DFT results

orthorhombic ordered In$_{0.8}$Ga$_{0.2}$Sb$_{0.2}$As$_{0.8}$ (No. 44) by GGA-PBE (remark: doubtful: it includes the strain energy of another functional's geometry) → mixing energy relative to In$_{4}$GaSb$_{5}$ and In$_{4}$GaAs$_{5}$ in the Imm2 structure 1.948 meV atom⁻¹